Q: What does r2SCAN+rVV10 give for AcLaS3 (space group Pnma, orthorhombic)?
A: The ΔH_f is -2.6 eV/atom.

Task: estimate the r2SCAN+U result for Cu2UO10P2 (space group C2/m, monoclinic).
Answer: ΔH_f -2.3 eV/atom

Q: What does r2SCAN give for Al5Sc3 (space group Cmcm, orthorhombic)?
A: The ΔH_f is -0.5 eV/atom.

Q: What does r2SCAN+U give for K3Ca2UO6 (space group C2/m)?
A: The ΔH_f is -2.9 eV/atom.